DFT results

1. CH2C* on Ru(10-11): rev-vdW-DF2 d_min(C–Ru), adsorbate C to surface Ru 2.12 angstrom, adsorbate C–C bond length 1.43 angstrom, intramolecular C–H bond length of the adsorbed species 1.10 angstrom